Calculated properties

At the HSE06 level, an interstitial Ru atom in diamond cubic Si (spin-1/2 center with net charge -1 and nearly D2d geometry) shows a net spin on all the Ru atoms of 0.69 electrons and a net spin on all the Si atoms of 0.31 electrons.